r²SCAN molecular dynamics gives the recoil ejection of SiH2 from the surface of H-passivated Si0.5Ge0.5(100)-2×1 (one H on every dimer atom) after an uptake of 2.4 HF/nm² (kick along the outward normal to the group SiH2 as a whole, which has 2 Si-Ge bonds to the surface and whose Si lies 2.95 Å below the highest atom, 1.22 nm² cell at 0 K, one trajectory after a recoil of 5.216 eV) a maximum atomic displacement in the slab as the SiH2 clears the surface of 0.70 Å.

r²SCAN molecular dynamics gives the recoil ejection of IrO from the surface of Ir(111), with a quarter layer of O in fcc hollows (2×2) (kick along the outward normal to the group IrO as a whole with ligands that it shared with its neighbours, which has 9 Ir-Ir and 2 O-Ir bonds to the surface and whose Ir lies 1.22 Å below the highest atom, 1.02 nm² cell at 0 K, one trajectory after a recoil of 9.908 eV) a maximum atomic displacement in the slab as the IrO clears the surface of 0.16 Å.

r²SCAN molecular dynamics predicts that the recoil ejection of GeF from the surface of bare p(2×2) buckled-dimer (100) surface of germanium modified by adding 1.6 HF per square nanometer (kick along the outward normal to the group GeF as a whole, which has 3 Ge-Ge bonds to the surface and whose Ge lies 1.68 Å below the highest atom, 1.28 nm² cell at 0 K, one trajectory after a recoil of 6.676 eV) has a maximum atomic displacement in the slab as the GeF clears the surface of 1.35 Å.